Computed values

r2SCAN ΔSCF on r2SCAN+rVV10 geometries run on dried a-SiO2 slab with a free OH coverage of 1.4 nm⁻² and strained Si exposed at the surface, C atom (bonded to H and 2 C; one of 4 alike) of intact adsorbed benzotriazole, areal coverage of 0.69 per square nanometer (remark: its lab check passed, but had no case like this; one small patch, and a learned potential made the glass; the surface is metastable, as it has a lower form) finished: C 1s core-electron binding energy (CEBE) from the adsorbate-free substrate's vacuum level on a scale anchored to one measured line = 291.37 eV